First-principles data

[r2SCAN+rVV10] Cl5 Cs1 Pd1 Rb2 (P4/mbm): distance to the next valence band = 0.00 eV
[r2SCAN meta-GGA] Mg2SiO4 (I-42d): distance to the next valence band = 0.00 eV
[r2SCAN meta-GGA] F6 Hf1 Li1 Na1 (P-31c): distance to the next valence band = 0.00 eV
[r2SCAN+rVV10] Ba1 Ga2 S6 Sn1 (C2/c): distance to the next valence band = 0.00 eV